DFT results

With CHGNet 0.3.0 (machine-learned potential), we obtain for orthorhombic GeSi₂O₆ [C222] (uniaxial strain ∥ [010]: +3%) an E_strain of 3.276 meV per atom and a uniaxial stress (+ tensile, − compressive) of 2.427 GPa.

With PET-MAD-S 1.6 (machine-learned potential), we obtain for monoclinic ScVMo₂ [P2/m] (+3% (010) biaxial strain) an E_strain of 16.01 meV per atom and a mean biaxial stress (tension positive) of 4.976 GPa.